Simulation summary

r²SCAN+SOC run on ordered GeSe0.75S0.25 (Pmn21, #31), electrons (remark: The undoped crystal's own electrons and holes change the coefficient by 10 μV/K or more up to 10¹⁸ per cm³ at 900 K, and the second set's often at heavier doping and lower temperature too. Those values hang on the gap, and on giving electrons and holes the same relaxation time. r2SCAN usually makes a gap too narrow. HSE06 gives these bands a gap of 1.11 eV) finished: maximum PF/τ at room temperature = 19 ×10¹⁰ W/(m K² s), maximum PF/τ at 600 K = 60 ×10¹⁰ W/(m K² s), maximum PF/τ at 900 K = 110 ×10¹⁰ W/(m K² s)
HSE06+SOC run on kiddcreekite (Cu6SnWS8), electrons finished: maximum PF/τ at room temperature = 7.0 ×10¹⁰ W/(m K² s), maximum PF/τ at 600 K = 11 ×10¹⁰ W/(m K² s), maximum PF/τ at 900 K = 16 ×10¹⁰ W/(m K² s)
HSE06+SOC run on BaSrTi2O6 (P4/mmm), electrons finished: maximum PF/τ at room temperature = 23 ×10¹⁰ W/(m K² s), maximum PF/τ at 600 K = 64 ×10¹⁰ W/(m K² s), maximum PF/τ at 900 K = 100 ×10¹⁰ W/(m K² s)
r²SCAN+SOC run on La2Hf2O5S2 (I4/mmm, #139), holes finished: peak relaxation-time-normalized power factor at room temperature with S at least 100 μV K⁻¹ in absolute value = 5.9 ×10¹⁰ W/(m K² s)
HSE06+SOC run on ordered Hg0.5Zn0.5Te (Pmn21, #31), holes finished: maximum PF/τ at room temperature = 3.4 ×10¹⁰ W/(m K² s), maximum PF/τ at 600 K = 11 ×10¹⁰ W/(m K² s), maximum PF/τ at 900 K = 22 ×10¹⁰ W/(m K² s)
HSE06+SOC run on BaRh2Ge2 (I4/mmm, #139), holes finished: maximum PF/τ at room temperature = 0.093 ×10¹⁰ W/(m K² s), maximum PF/τ at 600 K = 0.28 ×10¹⁰ W/(m K² s), maximum PF/τ at 900 K = 0.45 ×10¹⁰ W/(m K² s)
r²SCAN+SOC run on pyrochlore terbium titanate, holes finished: maximum PF/τ at room temperature = 36 ×10¹⁰ W/(m K² s), maximum PF/τ at 600 K = 54 ×10¹⁰ W/(m K² s), maximum PF/τ at 900 K = 53 ×10¹⁰ W/(m K² s)
r²SCAN+SOC run on BaSnO2 (P21/c, #14), holes finished: maximum PF/τ at room temperature = 8.6 ×10¹⁰ W/(m K² s), maximum PF/τ at 600 K = 19 ×10¹⁰ W/(m K² s), maximum PF/τ at 900 K = 29 ×10¹⁰ W/(m K² s)